Simulation summary

gaseous SiCl(SH), name: chloro(sulfanyl)silicon / ωB97M-V//ωB97X-D3(BJ) / Si 3p component of the MO hosting the attached electron after geometry relaxation of the anion: 84 % / Cl 3p component of the MO hosting the attached electron after geometry relaxation of the anion: 7 % / excess-electron orbital RMS radius (optimised anion): 2.0 Å
gaseous SiHFBrI, name: bromofluoroiodosilane / ωB97M-V//ωB97X-D3(BJ) / Si 3p component of the MO hosting the attached electron after geometry relaxation of the anion: 28 % / I 5p component of the MO hosting the attached electron after geometry relaxation of the anion: 24 % / Si 3s component of the MO hosting the attached electron after geometry relaxation of the anion: 22 % / Br 4p component of the MO hosting the attached electron after geometry relaxation of the anion: 16 % / excess-electron orbital RMS radius (optimised anion): 2.4 Å
gaseous SiMe(SiH3), name: methyl(silyl)silicon / ωB97M-V//ωB97X-D3(BJ) / Si 3p component of the MO hosting the attached electron after geometry relaxation of the anion: 89 % / H 1s component of the MO hosting the attached electron after geometry relaxation of the anion: 9 % / excess-electron orbital RMS radius (optimised anion): 2.0 Å
gaseous SiEtF3, name: ethyltrifluorosilane / ωB97M-V//ωB97X-D3(BJ) (remark: the ion is at best metastable) / Si 3p component of the MO hosting the attached electron after geometry relaxation of the anion: 40 % / Si 3s component of the MO hosting the attached electron after geometry relaxation of the anion: 24 % / F 2p component of the MO hosting the attached electron after geometry relaxation of the anion: 17 % / proportion of the added electron's orbital lying outside the occupied shells of the free atoms at the optimized anion geometry: 10 % / excess-electron orbital RMS radius (optimised anion): 1.9 Å
gaseous SiF2, name: silicon difluoride / ωB97M-V//ωB97X-D3(BJ) / Si 3p component of the MO hosting the attached electron after geometry relaxation of the anion: 86 % / F 2p component of the MO hosting the attached electron after geometry relaxation of the anion: 8 % / proportion of the added electron's orbital lying outside the occupied shells of the free atoms at the optimized anion geometry: 6 % / excess-electron orbital RMS radius (optimised anion): 2.3 Å
gaseous SiMe(NCO), name: (isocyanato)(methyl)silicon / ωB97M-V//ωB97X-D3(BJ) / Si 3p component of the MO hosting the attached electron after geometry relaxation of the anion: 88 % / excess-electron orbital RMS radius (optimised anion): 2.1 Å
gaseous Si(O)H2, name: dihydridooxosilicon / ωB97M-V//ωB97X-D3(BJ) / Si 3p component of the MO hosting the attached electron after geometry relaxation of the anion: 51 % / O 2p component of the MO hosting the attached electron after geometry relaxation of the anion: 22 % / Si 3s component of the MO hosting the attached electron after geometry relaxation of the anion: 12 % / H 1s component of the MO hosting the attached electron after geometry relaxation of the anion: 8 % / proportion of the added electron's orbital lying outside the occupied shells of the free atoms at the optimized anion geometry: 7 % / excess-electron orbital RMS radius (optimised anion): 1.9 Å
gaseous SiHClI, name: chloroiodosilyl radical / ωB97M-V//ωB97X-D3(BJ) / Si 3p component of the MO hosting the attached electron after geometry relaxation of the anion: 40 % / Si 3s component of the MO hosting the attached electron after geometry relaxation of the anion: 22 % / I 5p component of the MO hosting the attached electron after geometry relaxation of the anion: 19 % / Cl 3p component of the MO hosting the attached electron after geometry relaxation of the anion: 10 % / H 1s component of the MO hosting the attached electron after geometry relaxation of the anion: 7 % / excess-electron orbital RMS radius (optimised anion): 2.1 Å
gaseous SiH(NH2)2, name: diamidohydridosilicon / ωB97M-V//ωB97X-D3(BJ) / Si 3p component of the MO hosting the attached electron after geometry relaxation of the anion: 61 % / Si 3s component of the MO hosting the attached electron after geometry relaxation of the anion: 22 % / H 1s component of the MO hosting the attached electron after geometry relaxation of the anion: 9 % / excess-electron orbital RMS radius (optimised anion): 1.8 Å
gaseous SiMe2(tBu), name: (tert-butyl)dimethylsilicon / ωB97M-V//ωB97X-D3(BJ) / Si 3p component of the MO hosting the attached electron after geometry relaxation of the anion: 62 % / Si 3s component of the MO hosting the attached electron after geometry relaxation of the anion: 18 % / C 2p component of the MO hosting the attached electron after geometry relaxation of the anion: 8 % / H 1s component of the MO hosting the attached electron after geometry relaxation of the anion: 7 % / excess-electron orbital RMS radius (optimised anion): 1.9 Å
gaseous Ge(SiH3)4, name: tetrakis(silyl)germane / ωB97M-V//ωB97X-D3(BJ) / Si 3p component of the MO hosting the attached electron after geometry relaxation of the anion: 39 % / Si 3s component of the MO hosting the attached electron after geometry relaxation of the anion: 16 % / Ge 4p component of the MO hosting the attached electron after geometry relaxation of the anion: 15 % / Ge 4s component of the MO hosting the attached electron after geometry relaxation of the anion: 15 % / H 1s component of the MO hosting the attached electron after geometry relaxation of the anion: 11 % / proportion of the added electron's orbital lying outside the occupied shells of the free atoms at the optimized anion geometry: 5 %
gaseous Si(SiH3)Cl2, name: dichloro(silyl)silicon / ωB97M-V//ωB97X-D3(BJ) / Si 3p component of the MO hosting the attached electron after geometry relaxation of the anion: 52 % / Si 3s component of the MO hosting the attached electron after geometry relaxation of the anion: 21 % / Cl 3p component of the MO hosting the attached electron after geometry relaxation of the anion: 18 % / H 1s component of the MO hosting the attached electron after geometry relaxation of the anion: 4 % / proportion of the added electron's orbital lying outside the occupied shells of the free atoms at the optimized anion geometry: 4 % / excess-electron orbital RMS radius (optimised anion): 2.1 Å
gaseous Te(SiH3)2, name: bis(silyl)tellurium / ωB97M-V//ωB97X-D3(BJ) / Si 3p component of the MO hosting the attached electron after geometry relaxation of the anion: 39 % / Te 5p component of the MO hosting the attached electron after geometry relaxation of the anion: 37 % / Si 3s component of the MO hosting the attached electron after geometry relaxation of the anion: 14 % / H 1s component of the MO hosting the attached electron after geometry relaxation of the anion: 7 % / excess-electron orbital RMS radius (optimised anion): 2.5 Å
gaseous Si(NMe2)2(OMe), name: bis(dimethylamido)(methoxo)silicon / ωB97M-V//ωB97X-D3(BJ) / Si 3p component of the MO hosting the attached electron after geometry relaxation of the anion: 44 % / Si 3s component of the MO hosting the attached electron after geometry relaxation of the anion: 24 % / N 2p component of the MO hosting the attached electron after geometry relaxation of the anion: 11 % / O 2p component of the MO hosting the attached electron after geometry relaxation of the anion: 7 % / C 2p component of the MO hosting the attached electron after geometry relaxation of the anion: 5 % / excess-electron orbital RMS radius (optimised anion): 1.9 Å